With HSE06 on r2SCAN geometries, we obtain for an O atom (bonded to 3 Ga at 1.85 to 1.89 Å) (the lower in coupling of 2 such) in amorphous Ga-Zn oxide (Ga:Zn = 5:1) (defect-free, quenched sample 7) (remark: such values missed their lab check; a learned potential made the glass) a quadrupole coupling C_Q of ¹⁷O of 5.24 MHz.
Calculations on an O atom (bonded to 2 In and 2 Zn; 3.79 Å from the defect) at an O vacancy holding one H (charge -1; as H on metal; the missing O was bonded to 1 In, 1 Ga and 1 Zn; nearest metals Ga at 1.8 Å, Zn at 2.1 Å, In at 2.6 Å, Zn at 3.0 Å and Ga at 3.2 Å) in In-Ga-Zn oxide (amorphous, 1:2:1 metal atomic ratio) with LAK on r2SCAN geometries (remark: such values missed their lab check; a learned potential made the glass; it may ionize in a larger cell; metals trap two of the electrons, and in HSE06 such forms are almost never as stable as charge +1) yield a quadrupole coupling C_Q of ¹⁷O of 1.08 MHz.
With DFT (r2SCAN), we obtain for an O atom (bonded to 1 In and 2 Zn at 1.92 to 2.06 Å) in In-Ga-Zn oxide (amorphous, 5:1:6 metal atomic ratio) (defect-free, quenched sample 5) (remark: such values missed their lab check; a learned potential made the glass) a quadrupole coupling C_Q of ¹⁷O of 4.82 MHz and a field-gradient asymmetry η of 0.45.
With HSE06 on r2SCAN geometries, we obtain for an O atom (bonded to 2 Ga and 1 Zn at 1.85 to 2.13 Å) in In-Ga-Zn oxide (amorphous, 1:3:6 metal atomic ratio) (defect-free, quenched sample 5) (remark: such values missed their lab check; a learned potential made the glass) a quadrupole coupling C_Q of ¹⁷O of 4.84 MHz.
With DFT (r2SCAN), we obtain for an O atom (bonded to 3 In and 1 Zn at 2.09 to 2.21 Å) in In-Zn-O in the amorphous phase (In:Zn at. ratio 1:1) (defect-free, quenched sample 7) (remark: such values missed their lab check; a learned potential made the glass) a quadrupole coupling C_Q of ¹⁷O of -2.83 MHz and a field-gradient asymmetry η of 0.26.
Calculations on an O atom (bonded to 3 Ga at 1.85 to 2.33 Å) in In-Ga-O in the amorphous phase (In:Ga at. ratio 1:2) (defect-free, quenched sample 4) with HSE06 on r2SCAN geometries (remark: such values missed their lab check; a learned potential made the glass) yield a quadrupole coupling C_Q of ¹⁷O of 4.21 MHz.
Calculations on an O atom (bonded to 2 In and 2 Zn at 1.96 to 2.25 Å) in In-Ga-Zn oxide (amorphous, 2:1:2 metal atomic ratio) (defect-free, quenched sample 7) with HSE06 on r2SCAN geometries (remark: such values missed their lab check; a learned potential made the glass) yield a quadrupole coupling C_Q of ¹⁷O of 1.49 MHz.
With HSE06 on r2SCAN geometries, we obtain for an O atom (bonded to 4 In; 3.97 Å from the defect) at interstitial H (charge -1; as H on metal; nearest metals In at 1.9 Å, In at 2.0 Å, Zn at 2.7 Å, In at 3.2 Å and In at 3.4 Å) in In-Zn-O in the amorphous phase (In:Zn at. ratio 5:1) (remark: such values missed their lab check; a learned potential made the glass; usually not the lowest form at this charge; the sign means little, as η is near 1) a quadrupole coupling C_Q of ¹⁷O of -1.93 MHz.
With LAK on r2SCAN geometries, we obtain for an O atom (bonded to 2 In and 2 Zn; 3.09 Å from the defect) at an O vacancy holding one H (charge -1; as H on metal; the missing O was bonded to 1 In, 1 Ga and 1 Zn; nearest metals Zn at 1.5 Å, In at 2.1 Å, Ga at 2.5 Å, Zn at 3.3 Å and Zn at 3.4 Å) in amorphous In-Ga-Zn oxide (In:Ga:Zn = 5:1:3) (remark: such values missed their lab check; a learned potential made the glass; it may ionize in a larger cell; metals trap two of the electrons, and in HSE06 such forms are almost never as stable as charge +1) a quadrupole coupling C_Q of ¹⁷O of -0.80 MHz.
With HSE06 on r2SCAN geometries, we obtain for an O atom (neighbours Zn at 1.94 Å (which has 3 O), Zn at 2.03 Å (4 O), In at 2.19 Å (6 O), In at 2.28 Å (6 O); 2.77 Å from the defect) at an O vacancy holding one H (charge -1; as H on metal; the missing O was bonded to 4 Zn; nearest metals Zn at 1.8 Å, Zn at 1.8 Å, Zn at 2.0 Å, Zn at 2.1 Å and Zn at 2.9 Å) in In-Zn-O in the amorphous phase (In:Zn at. ratio 1:2) (remark: such values missed their lab check; a learned potential made the glass; it may ionize in a larger cell; metals trap two of the electrons, and in HSE06 such forms are almost never as stable as charge +1) a quadrupole coupling C_Q of ¹⁷O of 2.51 MHz and a field-gradient asymmetry η of 0.56.
Calculations on an O atom (bonded to 3 Ga; 2.43 Å from the defect) (the higher in coupling of 2 such) at an O vacancy (charge +2; the missing O was bonded to 1 In and 2 Ga; nearest metals Ga at 2.2 Å, Ga at 2.4 Å, Ga at 2.8 Å, Ga at 2.8 Å and In at 2.9 Å) in amorphous In-Ga oxide (In:Ga = 1:5) with HSE06 on r2SCAN geometries (remark: such values missed their lab check; a learned potential made the glass) yield a quadrupole coupling C_Q of ¹⁷O of 6.18 MHz.
With DFT (r2SCAN), we obtain for an O atom (bonded to 2 In and 2 Zn; 3.15 Å from the defect) at interstitial H (charge -1; as H on metal; nearest metals In at 1.8 Å, In at 2.0 Å, Ga at 3.2 Å, Zn at 3.3 Å and Ga at 3.5 Å) in amorphous In-Ga-Zn oxide (In:Ga:Zn = 3:1:1) (remark: such values missed their lab check; a learned potential made the glass; usually not the lowest form at this charge) a quadrupole coupling C_Q of ¹⁷O of 2.73 MHz and a field-gradient asymmetry η of 0.63.
With LAK on r2SCAN geometries, we obtain for an O atom (bonded to 2 Ga and 1 Zn; 2.92 Å from the defect) at an O vacancy holding two H (charge 0; as two H on metals; the missing O was bonded to 2 Ga and 2 Zn; nearest metals Ga at 2.2 Å, Ga at 2.4 Å, Zn at 2.5 Å, Zn at 2.6 Å and Ga at 3.6 Å) in Ga-Zn-O in the amorphous phase (Ga:Zn at. ratio 2:1) (remark: such values missed their lab check; a learned potential made the glass) a quadrupole coupling C_Q of ¹⁷O of 3.27 MHz.
Calculations on an O atom (bonded to 4 In; 2.76 Å from the defect) (the lower in coupling of 2 such) at an O vacancy (charge +2; the missing O was bonded to 4 In; nearest metals In at 2.3 Å, In at 2.4 Å, In at 2.5 Å, In at 2.8 Å and Zn at 3.4 Å) in In-Zn-O in the amorphous phase (In:Zn at. ratio 2:1) with LAK on r2SCAN geometries (remark: such values missed their lab check; a learned potential made the glass) yield a quadrupole coupling C_Q of ¹⁷O of -2.09 MHz.
With LAK on r2SCAN geometries, we obtain for an O atom (bonded to 1 Ga and 3 Zn; 3.65 Å from the defect) at an O vacancy (charge 0; the missing O was bonded to 2 Ga and 1 Zn; nearest metals Ga at 1.5 Å, Ga at 1.6 Å, Zn at 1.9 Å, Ga at 3.5 Å and Zn at 3.5 Å) in In-Ga-Zn oxide (amorphous, 1:3:2 metal atomic ratio) (remark: such values missed their lab check; a learned potential made the glass) a quadrupole coupling C_Q of ¹⁷O of 3.86 MHz.
Calculations on an O atom (bonded to 1 Ga and 3 Zn; 2.90 Å from the defect) at interstitial H (charge -1; as a hydroxyl; nearest metals Ga at 2.4 Å, Zn at 2.5 Å, Zn at 2.5 Å, Ga at 2.8 Å and Ga at 3.0 Å) in Ga-Zn-O in the amorphous phase (Ga:Zn at. ratio 1:1) with DFT (r2SCAN) (remark: such values missed their lab check; a learned potential made the glass; metals trap two of the electrons; the sign means little, as η is near 1) yield a quadrupole coupling C_Q of ¹⁷O of -2.28 MHz and a field-gradient asymmetry η of 0.91.
With HSE06 on r2SCAN geometries, we obtain for an O atom (bonded to 3 In and 1 Ga; 3.09 Å from the defect) at interstitial H (charge +1; as a hydroxyl; nearest metals Ga at 2.4 Å, In at 2.6 Å, In at 2.7 Å, In at 2.9 Å and In at 3.1 Å) in amorphous In-Ga oxide (In:Ga = 3:1) (remark: such values missed their lab check; a learned potential made the glass) a quadrupole coupling C_Q of ¹⁷O of 1.40 MHz.
Calculations on an O atom (bonded to 3 Ga; 2.68 Å from the defect) (the higher in coupling of 2 such) at an O vacancy holding one H (charge +1; as H on metal; the missing O was bonded to 1 In and 2 Ga; nearest metals Ga at 1.8 Å, Ga at 1.9 Å, In at 2.4 Å, Ga at 3.2 Å and Ga at 3.5 Å) in In-Ga-Zn oxide (amorphous, 1:4:1 metal atomic ratio) with DFT (r2SCAN) (remark: such values missed their lab check; a learned potential made the glass) yield a quadrupole coupling C_Q of ¹⁷O of 6.06 MHz and a field-gradient asymmetry η of 0.11.
With DFT (r2SCAN), we obtain for an O atom (bonded to 4 In at 2.09 to 2.42 Å) in a-In2O3 (defect-free, quenched sample 7) (remark: such values missed their lab check; a learned potential made the glass) a quadrupole coupling C_Q of ¹⁷O of -2.44 MHz and a field-gradient asymmetry η of 0.64.
With HSE06 on r2SCAN geometries, we obtain for an O atom (bonded to 1 In and 2 Zn; to 4 Zn without the defect; 1.76 Å from the defect) at an O vacancy (charge +2; the missing O was bonded to 2 In and 2 Zn; nearest metals In at 2.2 Å, Zn at 2.2 Å, In at 2.4 Å, Zn at 2.5 Å and Zn at 3.2 Å) in In-Zn-O in the amorphous phase (In:Zn at. ratio 1:5) (remark: such values missed their lab check; a learned potential made the glass; the structure isn't a minimum in HSE06; the sign means little, as η is near 1) a quadrupole coupling C_Q of ¹⁷O of 3.26 MHz.
Calculations on an O atom (bonded to 1 In and 3 Zn at 1.95 to 2.08 Å) (the lower in coupling of 2 such) in In-Zn-O in the amorphous phase (In:Zn at. ratio 1:3) (defect-free, quenched sample 5) with HSE06 on r2SCAN geometries (remark: such values missed their lab check; a learned potential made the glass) yield a quadrupole coupling C_Q of ¹⁷O of 1.77 MHz.
With LAK on r2SCAN geometries, we obtain for an O atom (bonded to 1 Ga and 3 Zn; 3.67 Å from the defect) at interstitial H (charge -1; as a hydroxyl; nearest metals Zn at 2.4 Å, Zn at 2.5 Å, Zn at 2.6 Å, Zn at 2.6 Å and Ga at 3.2 Å) in amorphous Ga-Zn oxide (Ga:Zn = 1:2) (remark: such values missed their lab check; a learned potential made the glass; metals trap two of the electrons, and in HSE06 such forms are almost never as stable as charge +1; includes a lasting rearrangement of the glass) a quadrupole coupling C_Q of ¹⁷O of 2.27 MHz.
With HSE06 on r2SCAN geometries, we obtain for an O atom (bonded to 1 In, 1 Ga and 1 Zn; 3.24 Å from the defect) at an O vacancy holding two H (charge +2; as one H on metal and a hydroxyl; the missing O was bonded to 1 In, 1 Ga and 2 Zn; nearest metals Ga at 1.9 Å, Zn at 2.0 Å, In at 2.6 Å, Ga at 3.3 Å and Zn at 3.5 Å) in amorphous In-Ga-Zn oxide (In:Ga:Zn = 1:1:4) (remark: such values missed their lab check; a learned potential made the glass; the structure isn't a minimum in HSE06) a quadrupole coupling C_Q of ¹⁷O of 5.13 MHz.
Calculations on an O atom (neighbours Zn at 2.01 Å (which has 4 O), In at 2.09 Å (5 O), In at 2.14 Å (6 O), Zn at 2.16 Å (3 O); 2.92 Å from the defect) at an O vacancy with one H 2.8 Å away (charge -1; as H on metal; the missing O was bonded to 2 Ga and 2 Zn; the metals nearest to the vacant site are Ga at 1.5 Å, Ga at 1.6 Å, Zn at 2.5 Å, Zn at 2.8 Å and Ga at 3.6 Å) in a-InGaZnO4 (low density, 5.24 g/cc) with HSE06 on r2SCAN geometries (remark: such values missed their lab check; a learned potential made the glass; metals trap two of the electrons, and in HSE06 such forms are almost never as stable as charge +1) yield a quadrupole coupling C_Q of ¹⁷O of 2.75 MHz and a field-gradient asymmetry η of 0.78.
With HSE06 on r2SCAN geometries, we obtain for an O atom (bonded to 3 In; 3.41 Å from the defect) at an O vacancy (charge +2; the missing O was bonded to 3 In and 1 Ga; nearest metals In at 2.1 Å, Ga at 2.2 Å, In at 2.3 Å, In at 2.6 Å and Ga at 3.4 Å) in In-Ga-O in the amorphous phase (In:Ga at. ratio 1:1) (remark: such values missed their lab check; a learned potential made the glass) a quadrupole coupling C_Q of ¹⁷O of 5.69 MHz.
With DFT (r2SCAN), we obtain for an O atom (bonded to 4 In; 3.08 Å from the defect) at interstitial H (charge -1; as a hydroxyl; nearest metals In at 2.4 Å, In at 2.5 Å, In at 2.7 Å, In at 2.9 Å and Ga at 3.2 Å) in In-Ga-Zn oxide (amorphous, 10:1:1 metal atomic ratio) (remark: such values missed their lab check; a learned potential made the glass; it may ionize in a larger cell; metals trap two of the electrons, and in HSE06 such forms are almost never as stable as charge +1; includes a lasting rearrangement of the glass; the sign means little, as η is near 1) a quadrupole coupling C_Q of ¹⁷O of -3.35 MHz and a field-gradient asymmetry η of 0.92.
With DFT (r2SCAN), we obtain for an O atom (bonded to 2 In and 2 Zn; 3.54 Å from the defect) at interstitial H (charge +1; as a hydroxyl; nearest metals In at 2.4 Å, Zn at 2.4 Å, Zn at 2.5 Å, Zn at 2.6 Å and Zn at 2.7 Å) in In-Ga-Zn oxide (amorphous, 2:1:3 metal atomic ratio) (remark: such values missed their lab check; a learned potential made the glass) a quadrupole coupling C_Q of ¹⁷O of -2.39 MHz and a field-gradient asymmetry η of 0.78.
Calculations on an O atom (bonded to 2 In and 2 Ga; 3.95 Å from the defect) at interstitial H (charge +1; as a hydroxyl; nearest metals In at 2.5 Å, In at 2.7 Å, In at 2.7 Å, In at 2.8 Å and In at 2.9 Å) in In-Ga-O in the amorphous phase (In:Ga at. ratio 2:1) with LAK on r2SCAN geometries (remark: such values missed their lab check; a learned potential made the glass) yield a quadrupole coupling C_Q of ¹⁷O of 2.66 MHz.
Calculations on an O atom (bonded to 1 Ga and 3 Zn; 2.99 Å from the defect) at interstitial H (charge -1; as a hydroxyl; nearest metals Zn at 2.4 Å, Zn at 2.6 Å, Zn at 2.7 Å, Zn at 2.7 Å and Zn at 2.7 Å) in Ga-Zn-O in the amorphous phase (Ga:Zn at. ratio 1:5) with HSE06 on r2SCAN geometries (remark: such values missed their lab check; a learned potential made the glass; metals trap two of the electrons, and in HSE06 such forms are almost never as stable as charge +1; includes a lasting rearrangement of the glass) yield a quadrupole coupling C_Q of ¹⁷O of -3.63 MHz.
With DFT (r2SCAN), we obtain for an O atom (neighbours Ga at 1.89 Å (which has 4 O), Ga at 1.92 Å (4 O), Ga at 1.93 Å (5 O); 2.17 Å from the defect) at an O vacancy holding one H (charge +1; as H on metal; the missing O was bonded to 3 Ga; nearest metals Ga at 1.9 Å, Ga at 2.0 Å, Ga at 2.4 Å, Ga at 2.8 Å and Ga at 3.6 Å) in a-Ga2O3 (remark: such values missed their lab check; a learned potential made the glass) a quadrupole coupling C_Q of ¹⁷O of 6.48 MHz and a field-gradient asymmetry η of 0.13.
With HSE06 on r2SCAN geometries, we obtain for an O atom (bonded to 4 In; 2.62 Å from the defect) at an O vacancy holding one H (charge +1; as H on metal; the missing O was bonded to 4 In; nearest metals In at 2.1 Å, In at 2.3 Å, In at 2.5 Å, In at 2.6 Å and Ga at 3.3 Å) in In-Ga-Zn oxide (amorphous, 4:1:1 metal atomic ratio) (remark: such values missed their lab check; a learned potential made the glass; the sign means little, as η is near 1) a quadrupole coupling C_Q of ¹⁷O of -2.79 MHz.
Calculations on an O atom (bonded to 1 In, 1 Ga and 2 Zn; 3.73 Å from the defect) at an O vacancy holding one H (charge +1; as H on metal; the missing O was bonded to 1 In, 2 Ga and 1 Zn; nearest metals Ga at 1.8 Å, Zn at 2.2 Å, In at 2.4 Å, Ga at 3.1 Å and Zn at 3.5 Å) in In-Ga-Zn oxide (amorphous, 2:3:1 metal atomic ratio) with LAK on r2SCAN geometries (remark: such values missed their lab check; a learned potential made the glass; includes a lasting rearrangement of the glass) yield a quadrupole coupling C_Q of ¹⁷O of -0.51 MHz.